First-principles data

TaFe<sub>4</sub>In (F-43m, #216), neutral In<sub>Fe</sub> center, 24-atom cell by DFT-PBEsol => mean density of states in a window of roughly ±0.4 eV centred on E<sub>F</sub> 0.832 states/eV per atom, near-E<sub>F</sub> spin polarization -6.44 %, net spin magnetic moment per cell 22.67 μ_B, maximum spin magnetic moment on a single atom 1.726 μ_B
Ba<sub>2</sub>Pd<sub>4</sub>ZnIn<sub>3</sub> (C222, #21), neutral Pd<sub>In</sub> center (4-fold site), 30-atom cell, from the pure elements by DFT-PBEsol => energy of formation 0.6 eV
YURh<sub>4</sub>B<sub>4</sub>C<sub>2</sub> (Cmmm, #65) by DFT-HSE06 => ΔE<sub>f</sub> -0.7 eV per atom
Ti<sub>2</sub>Pt<sub>2</sub>AlSb (I-42d, #122) by revTPSS (remark: doubtful) => average electron effective mass 0.60 m₀